Computed values

DFT (PBEsol) predicts that substitutional Mo on the Sc site at the Σ5 (310)[001] symmetric tilt grain boundary in L1₂-ordered Al$_{3}$Sc (A = 1.06 nm² per solute) (remark: not checked against measurements) has a solute binding energy at the most stable site relative to a substitutional site in bulk Al$_{3}$Sc, negative if bound of -0.70 eV.